Simulation summary

RPBE run on diffusion of the interstitial N along the coincidence interface of NiAl(110) with Ta-terminated WC-type TaN(0001), 13:20 heterointerface supercell, azimuthal angle 16.1°, misfit strain of 1.5% and -0.6% accommodated in TaN (remark: the same calculation in r2SCAN missed its lab check; an idealized interface) finished: segregation energy from the same defect in bulk NiAl (negative if bound) = -2.63 eV
DFT (PBEsol) run on diffusion of the pair of substitutional Mg and a vacancy on Ni sites along the Σ5 (310)[001] symmetric tilt grain boundary in CsCl-type NiAl (remark: not checked against measurements) finished: segregation energy from the same defect in bulk NiAl (negative if bound) = -2.14 eV